First-principles data

The reaction OH* + benzotriazole → C6H4N3* + H2O on amorphous SiO2 with 4.1 OH per nm² (1.45 nm² cell, gas at 10 Pa) was studied in transition-state theory on HSE06-D3(BJ)//r2SCAN+rVV10 (remark: r2SCAN+rVV10 missed its lab check on sticking probabilities; one patch of a glass that a learned potential made; the slab has a lower form), where its Arrhenius activation energy E_a with the adsorbed state as initial state, T = 250 °C equals 1.37 eV, its log10 of the first-order rate constant for reaction of the adsorbed species, in s⁻¹, at 250 °C equals -0.6, its log10 of the back-reaction rate constant in s⁻¹ at 250 °C equals 8.6 and its log10 of the reactive sticking coefficient at 250 °C equals -5.3.